Computed values

Calculations on an adatom of Ti on the S face on free-standing monolayer MoSSe (Janus 2H) with HSE06 (remark: such values missed their lab check) yield a trap level Et − Ev (+2/+1) of 0.59 eV, a trap depth Ec − Et (+2/+1) of 1.51 eV, an ε(+2/+1) − E_vac of -5.47 eV, a trap level Et − Ev (+1/0) of 1.12 eV, a trap depth Ec − Et (+1/0) of 0.98 eV and an ε(+1/0) − E_vac of -4.94 eV.
Calculations on vacancy-mediated Ag diffusion in HfN in No. 225 (substitutional on the N site, paired with V_N) with r2SCAN (remark: this method missed its lab check) yield an activation energy of diffusion at a fixed vacancy concentration of 3.09 eV.
With LAK on r2SCAN geometries, we obtain for a Zn atom (bonded to 4 O; 3.29 Å from the defect) at interstitial H (charge -1; as H on metal; nearest metals In at 1.9 Å, Zn at 2.1 Å, Ga at 2.1 Å, Zn at 2.3 Å and In at 3.1 Å) in amorphous-phase InGaZnO4 (remark: such values missed their lab check; a learned potential made the glass; usually not the lowest form at this charge) a ⁶⁷Zn quadrupolar coupling constant C_Q of -31.7 MHz.
With r2SCAN-D4//ωB97X-D3(BJ), we obtain for the electron-induced ion-pair dissociation of gaseous GeCl2(NH3) into NH3⁺ and GeCl2⁻ (remark: not checked against measurements) a thermochemical threshold at 0 K of 9.30 eV.